Computed values

We ran RPBE//rev-vdW-DF2 on HCOOH(ads) on Mo(321) (remark: the same calculation in rev-vdW-DF2 missed its lab check) and found that its adsorbate binding energy (negative = attractive) is -1.07 eV and its energy of formation from H2O(g), CH4(g) and H2(g) is 1.07 eV. When an O atom (bonded to 3 Hf at 2.04 to 2.27 Å; 3.5 Å into the amorphous HfO2 from the electrode's outer plane) in a stack of a-HfO2 with W(110) top and bottom electrodes is calculated with LAK ΔSCF on r²SCAN geometries (remark: atoms' shifts narrowly missed their lab check; one small model of the interface; the stack has a lower, rebuilt form; the oxide's binding energies are probably too high), the O 1s binding energy relative to the Fermi level, calibrated to one measured line is 530.87 eV.